Formula & Space group & System & Method & Calculated band-gap energy [eV] \\
\hline
V₂Se & P4/nmm & +2.4% uniaxial strain along [001] & r2SCAN+D3(BJ) & 0.00 \\